First-principles data

r²SCAN on HSE06 geometries predicts that S on N's site next to a vacancy of N in wurtzite AlN in P63mc (charge +1, spin 1/2, about C1 symmetry, nucleus: N with 4 Al at 1.87 to 1.89 Å, 3.27 Å from the atom with the most spin, mean of 2 alike) has a quadrupole coupling eQVzz/h of ¹⁴N of -0.17 MHz and a net spin on the atom (in its Voronoi cell) of 0.047 electrons.